{"compound": "sapphire (Al₂O₃)", "system": "pair made of Y at the Al position and a H interstitial (Y_Al–Hᵢ)", "method": "HSE06", "total spin moment for q = -1 [μB]": 0}
{"compound": "Bi₆MgO₁₆S₂", "space_group": "C2", "system": "(001) facet, top layer half a plane of O, then O, from the bulk band edges", "method": "HSE06", "VBM depth below vacuum [eV]": 7.61}
{"compound": "NiBa₂O₄", "space_group": "I4/mmm", "system": "(110) facet, top layer half a plane of O, then Ba₂NiO₂", "method": "r2SCAN", "sphere-integrated magnetic moment of the topmost nickel atoms [μB]": 0.83}
{"compound": "AgGdGe", "space_group": "P6̄2m", "system": "(101̄0) facet, top layer half a plane of Ag, then AgGdGe", "method": "r2SCAN", "E_vac − E_F [eV]": 3.78}